[r²SCAN+rVV10] BiSb3As4Te4 in #8 (remark: doubtful: it includes the strain energy of another functional's geometry): formation energy = 0.02 eV/atom
[DFT (PBEsol)] K2FeO4 in Cmcm: formation energy = -1.45 eV/atom [observed: K2FeO4 (Pnma): formation enthalpy = -1027 kJ/mol]
[rVV10] Pt2V2Se7Te in #156, ferromagnetic: formation energy = -0.42 eV/atom
[WC] TaMg2S3 in #164 (remark: doubtful: it includes the strain energy of another functional's geometry): formation energy = -1.09 eV/atom
[DFT (PBEsol)] FeWB2 in #62: formation energy = -0.37 eV/atom
[DFT (PBEsol)] AuNaS2 in #12: formation energy = -0.51 eV/atom
[MACE-MPA-0 (machine-learned potential)] LiGeBiSe3 in P3m1: formation energy = -0.56 eV/atom
[SCAN] Cr2YGe2 in #139 (remark: doubtful: it includes the strain energy of another functional's geometry): formation energy = -0.63 eV/atom
[BEEF-vdW] In4NAsBi2 in #156 (remark: doubtful: it includes the strain energy of another functional's geometry): formation energy = 0.27 eV/atom
[DFT (r2SCAN)] Mg4CdHgCu2Se8 in Pm: formation energy = -0.84 eV/atom
[AM05] In2Cu2NiAgZr2 in #115 (remark: doubtful: it includes the strain energy of another functional's geometry): formation energy = -0.29 eV/atom
[DFT (r2SCAN)] Pd4PtFeMn4 in #99 (remark: not the ground state): formation energy = -0.38 eV/atom
[SevenNet-0 (machine-learned potential)] Ni2BrCl3 in #2, P-1 ordering, 50% unlike pairs (remark: doubtful: it includes the strain energy of another functional's geometry): formation energy = -0.46 eV/atom
[optB88-vdW] Pb2Cd4Se3Te3 in Cm (remark: doubtful: it includes the strain energy of another functional's geometry): formation energy = -0.38 eV/atom
[hybrid DFT (HSE06)] CdMg3KP3 in #25 (remark: doubtful: it includes the strain energy of another functional's geometry): formation energy = -0.59 eV/atom
[DFT (PBEsol)] La4SbAs2Te in P2/m: formation energy = -1.52 eV/atom